compound; case; theory; remark; result
α-cristobalite SiO2(101) with 4.9 single silanols per nm²; band of the rock of CH3 bonded to O (4 modes per cell) at the reacting site after the step O-H* + Si(nPr)(OMe)3 → O-Si(nPr)(OMe)2* + MeOH, 1.6 nm² cell; r²SCAN+rVV10; "not checked against measurements; the product may have lower forms"; IR intensity per cell with the field normal to the surface 4.0 km/mol
H-saturated Si(100)-2×1 (two H per dimer, one on each Si); band of the antisymmetric Si-Cl stretch of Cl bonded to Si (one mode per cell) at the reacting site after the step Si-H* + Si(nPr)Cl3 → Si-Si(nPr)Cl2* + HCl, 1.2 nm² supercell; r²SCAN+rVV10; "not checked against measurements; this method's intensities are noisy on Si and Ge, and weak ones by twofold or more; the product may have lower forms"; IR intensity per cell with the field normal to the surface 3.4 km/mol
clean Si0.75Ge0.25(001)-2×1; band of the Si-H stretch of SiH3 bonded to Si (one mode per cell) at the reacting site after the step SiH4(g) → SiH3* + H* (at the two atoms of one dimer (bare Si and bare Si)), 2.4 nm² supercell; PBEsol; "not checked against measurements; the product may have lower forms"; IR intensity per cell with the field normal to the surface 15 km/mol
OH-terminated α-Al2O3(0001) with 15.3 bridging OH nm⁻²; band of the antisymmetric Si-H stretch of SiH3 bonded to O (2 modes per cell) at the reacting site after the step O-H* + SiH3(NSi2H6) → O-SiH3* + disilazane, 1.4 nm² supercell; PBEsol; "not checked against measurements; the product may have lower forms; rough, from few k-points"; IR intensity per cell summed over both in-plane directions 510 km/mol
(0001)-oriented β-Si3N4 with 6.0 NH2 and 6.0 NH surface species per nm²; band of the scissor of NH2 bonded to Si (5 modes per cell) at the reacting site before the step N-H* + Hf(NMe2)4 → N-Hf(NMe2)3* + HNMe2, 1.5 nm² supercell; rev-vdW-DF2; not checked against measurements; IR intensity per cell with the field normal to the surface 140 km/mol
hydroxylated m-HfO2(-111) with 2.3 terminal and 2.3 bridging OH groups per nm²; band of the Hf-Cl stretch of Cl bonded to Hf (one mode per cell) at the reacting site after the step (O)2HfCl2* + H2O → (O)2HfCl(OH)* + HCl (earlier: HfCl4 binds at O-H and loses Cl as HCl, then the grafted group loses Cl as HCl to another O-H), 1.3 nm² supercell; rev-vdW-DF2; "not checked against measurements; the product may have lower forms; less sure, as it couples to atoms that were held"; IR intensity per cell with the field normal to the surface 19 km/mol
saturated AlN(10-10) with one Al–NH2 bond per topmost Al and one N–H bond per topmost N; band of the symmetric N-H stretch of weakly hydrogen-bonded NH2 bonded to Al (6 modes per cell) at the reacting site before the step N-H* + HfCl4 → N-HfCl3* + HCl, 0.9 nm² supercell; rev-vdW-DF2; not checked against measurements; IR intensity per cell with the field normal to the surface 1.2 km/mol
otherwise H-covered Si0.5Ge0.5(001)-2×1; band of the antisymmetric deformation of SiH3 bonded to Si (4 modes per cell) at the reacting site after the step Si2H6(g) → SiH3* + SiH3* (at the two atoms of one dimer (bare Si and bare Si)), 2.5 nm² cell; PBEsol; "not checked against measurements; the product may have lower forms"; IR intensity per cell with the field normal to the surface 3.2 km/mol
bare copper (111) substrate; "band of the bend of CH bonded to two C (mixed with the bend of CH bonded to two C and Cu; the 7th highest in wavenumber of 8 such; one mode per cell) at the reacting site after the step aniline → NHPh* + H* (aniline dissociates at a bond to H), 0.9 nm² supercell"; r²SCAN+rVV10; "not checked against measurements; the product may have lower forms"; IR intensity per cell with the field normal to the surface 0.5 km/mol